DFT results

| crystal | space group | case | theory | remark | result |
|---|---|---|---|---|---|
| ion-pair production in the gas phase (e + RuClBr₂ → RuBr₂⁺ + Cl⁻ + e) | - | - | r2SCAN-D4//ωB97X-D3(BJ) | not checked against measurements; a ground state's spin is unsure | thermochemical threshold E_th(0 K) 8.35 eV |
| reaction RhO(chd)* → Rh(chd)* + O* on Rh(211) | - | chd: 1,3-cyclohexadiene | rev-vdW-DF2 | - | breaking Rh-O bond distance at the TS 2.36 Å; modulus of the imaginary harmonic frequency of the transition structure on a rigid slab 124 cm-1; net atomic Bader charges summed over the adsorbate in the transition state -0.64 e; ΔE_ZPE‡ for the forward reaction -0.04 eV |
| dissociative ionization channel e⁻ + CF₃CH₂OCF₂CHF₂ → CHF₂CF₂O⁺ + CF₃CH₂ + 2e⁻ (gas phase, rearranged cation) | - | parent molecule: 1,1,2,2-tetrafluoroethyl 2,2,2-trifluoroethyl ether | ωB97M-V//ωB97X-D3(BJ) | - | thermochemical threshold E_th(0 K) 11.28 eV |
| AsNb | No. 109 | freestanding 1.77-nm-thick (001)-oriented thin film, 12-atomic-layer asymmetric slab, ordered O adsorption on the Nb-terminated top side at 8.3 × 10¹⁴ atoms/cm², 300 K, conduction along the low-conductance in-plane <100> axis | PBEsol + non-self-consistent spin-orbit coupling on rescaled r2SCAN geometries | not checked against measurements | width-normalised ballistic conductance for a chemical potential shift of -0.2 eV 7.02 G₀/nm; width-normalised ballistic conductance for a chemical potential shift of -0.1 eV 6.22 G₀/nm; width-normalised ballistic conductance for a chemical potential shift of +0.1 eV 4.73 G₀/nm; width-normalised ballistic conductance for a chemical potential shift of +0.2 eV 5.33 G₀/nm |
| Mo | No. 229 | exchange of a solute Ir atom with a neighboring Mo vacancy, jump distance 2.73 Å, fractional displacement (0.5, 0.5, 0.5) | DFT-PBEsol | not checked against measurements | migration barrier 1.04 eV |
| amorphous form of InGaZnO₄ | - | O atom (bonded to 1 Ga and 2 Zn; 3.55 Å from the defect) at an O vacancy (charge +2; the missing O was bonded to 1 In, 1 Ga and 1 Zn; nearest metals In at 2.1 Å, Zn at 2.2 Å, Ga at 2.4 Å, Zn at 2.9 Å and Zn at 3.0 Å) | DFT-r2SCAN | not checked against measurements; a learned potential made the glass; without the cell's charged background, about 0.2 eV higher per unit of positive charge; with the core hole its sign may differ | initial-state O 1s core-level binding energy shift relative to the O average in the defect-free film -0.20 eV; initial-state ΔBE(O 1s) vs. the same atom without the defect -0.21 eV |
| amorphous In-Ga-Zn-O (In:Ga:Zn = 2:2:1) | - | Zn atom (bonded to 4 O at 1.92 to 1.99 Å), pristine structure from quench run 4 | HSE06 on r2SCAN geometries | such values missed their lab check; a learned potential made the glass | ⁶⁷Zn quadrupolar coupling constant C_Q 18.5 MHz |
| vacancy-compensated La-doped Pca2₁ Hf₀.₅Zr₀.₅O₂, La on 12.5% of cation sites and vacancies on 3.12% of O sites | - | biaxially strained (0%) (111) film, one Hf₁₄Zr₁₄La₄O₆₂ special quasi-random supercell, monodomain state, direction 1 the long axis and direction 3 the polar axis, with P measured from fluorite | DFT (LDA) | not checked against measurements; the polar phase is strongly distorted | elastic stiffness constant C44 70 GPa; elastic stiffness constant C55 61 GPa; elastic stiffness constant C66 79 GPa |
| InAs (F-43m) at 6.25% Zn occupancy of the In site (1.1×10²¹ Zn atoms per cm³) | - | periodic impurity array (q = 0), undoped r2SCAN+rVV10 latt. params., w/o SOC | DFT-r2SCAN | the same calculation in HSE06 missed its lab check | calculated change in E_g on adding as many holes to the undoped host in jellium 0.021 eV; shift of the absorption edge to higher energy in the dopant-free host with the same number of holes in jellium 0.573 eV; optical effective mass for the same hole doping modelled by a uniform neutralising background instead of dopants 0.504 mₑ; bare plasma frequency ω_p of the pristine host at equal hole density in a uniform neutralising background 1.74 eV |
| perovskite cell of 4 SrTiO₃ units with co-substitution of 1 Sr by La and 1 Ti by Al | - | lowest in energy of the arrangements tried, cell shape and volume relaxed, space group P2 | r2SCAN+rVV10 | not checked against measurements | average Al bond length 1.917 Å; min. Al bond length 1.908 Å; CN_eff(Al) 6; maximum aluminum offset with respect to its site in the ideal structure 0.00 Å; maximum oxygen offset with respect to its site in the ideal structure 0.32 Å |
| Sc-doped wurtzite AlN with Sc on 50% of cation sites | - | (0001) film, +2% epitaxial strain, one Al₂₄Sc₂₄N₄₈ SQS supercell | r2SCAN+rVV10 | not checked against measurements | static dielectric constant perpendicular to c at fixed strain 10.65; κ_33 (static, fixed strain) 24.70 |
| vacancy-compensated Ca-doped Pca2₁ ZrO₂, Ca on 3.12% of cation sites and vacancies on 1.56% of O sites | - | zero stress, single Zr₃₁CaO₆₃ SQS, homogeneous polarization switching via the tetragonal phase | r2SCAN+rVV10 | this method missed its lab check; real films switch at far lower fields | homogeneous-switching coercive field from the path's steepest slope, forward 7.9 MV/cm; ideal coercive field from the steepest point of the switching energy profile, backward 5.8 MV/cm |